{"compound": "VMn2Sn", "space_group": "P4/mmm", "method": "PBEsol+SOC", "remark": "doubtful", "calculated VBM–CBM gap [eV]": 0.0}
{"compound": "Sc2Ir3In2", "space_group": "R3m", "method": "MACE-MPA-0 (machine-learned potential)", "lowest optical phonon frequency at Γ (imaginary shown as negative) [cm-1]": 71.32}
{"compound": "Mn3Si", "space_group": "Pm-3n", "method": "PBEsol", "spin polarization near E_F [%]": 31.78, "arithmetic mean of the Voigt and Reuss shear moduli [GPa]": 114.6, "Hill Young's modulus E_H [GPa]": 301.3, "C11 [GPa]": 450.1, "C12 [GPa]": 181.5, "C44 [GPa]": 103.0}
{"compound": "BaCaTi2O6", "space_group": "Pmm2", "method": "GW (G0W0 from r2SCAN)", "calculated minimum direct band gap [eV]": 4.209}